cubic Li2PtAl(110) slab (F-43m, cubic), 10.6 Å thin film / DFT (PBEsol) / calculated band gap Eg: 0.00 eV
orthorhombic NbPd2(010) slab (Immm, orthorhombic), 11.7 Å thin film / r2SCAN meta-GGA / average nearest-neighbor distance: 2.753 Å / separation of the film's two opposite outermost atomic planes: 9.848 Å / shortest interatomic contact: 2.711 Å
hexagonal LaNi3Si2(10-10) slab (P63/mmc, hexagonal), 6.8 Å thin film / SevenNet-l3i5 (machine-learned potential) / surface energy σ: 1.52 J m⁻²
monoclinic IrSb2(010) slab (P21/c, monoclinic), 6.6 Å thin film / HSE12 / E_vac − E_VBM: 4.93 eV
SiTe (C2), sheet, 3 layers / r2SCAN+D3(BJ) / electron affinity χ: 3.68 eV
trigonal Hf4PtSe6Te4 (P3m1, trigonal) / rev-vdW-DF2 / density of states within about 0.4 eV of the Fermi energy: 0.203 states/eV per atom
orthorhombic Ti5Nb (Amm2, orthorhombic) / DFT (PBEsol) / heat of formation: 0.05 eV atom⁻¹
Hf5Zr2N7 (I4/mmm), C substituting for N (site 2 of 4), 7.14% C / r2SCAN meta-GGA / lattice parameter a: 3.217 Å / c lattice constant: 31.89 Å / ⟨dNN⟩ (dopant site, 6-fold coordination): 2.266 Å / relative change in volume per atom: 0.573 %